Simulation summary

At the a calculation of effective masses (r²SCAN on HSE06's structure, without spin-orbit coupling) level, ZnGaSnP3 (C2221) shows a mean hole effective mass m$_{h}$* of 0.42 m_e, an electron DOS mass of 0.17 m_e, a minimum directional electron effective mass of 0.15 m_e, an electron effective mass in the heaviest direction of 0.24 m_e, a vertical energy gap from the conduction band edge to the next band up of 0.11 eV and a hole density-of-states effective mass of 0.95 m_e.
At the a calculation of effective masses (r²SCAN on HSE06's structure, without spin-orbit coupling) level, CdGaPS (Cc) shows a mean hole effective mass m$_{h}$* of 0.79 m_e, an electron DOS mass of 0.14 m_e, a minimum directional electron effective mass of 0.13 m_e, an electron effective mass in the heaviest direction of 0.16 m_e, a vertical energy gap from the conduction band edge to the next band up of 1.06 eV and a hole density-of-states effective mass of 1.54 m_e.
According to PBEsol, averaged at 300 K, SrBi$_{2}$O$_{4}$ (C2/m) has a mean hole effective mass m$_{h}$* of 2.46 m_e.
According to r²SCAN, averaged at 300 K, CuZn$_{2}$InSe$_{4}$ (I$\bar{4}$) has a mean hole effective mass m$_{h}$* of 0.89 m_e.